## HfO7Ta2 in Pnna, #52
DFT-r2SCAN results
formation energy per atom: -3.27 eV/atom

## ilmenite-type O3TiZn in R-3, #148
DFT-r2SCAN results
formation energy per atom: -2.65 eV/atom
measured: formation enthalpy -309.1 kcal/mol (298 K)

## RbBaP in P4/nmm
r2SCAN+rVV10 results
formation energy per atom: -0.82 eV/atom

## PRu in P-1, #2
DFT-r2SCAN results
formation energy per atom: -0.63 eV/atom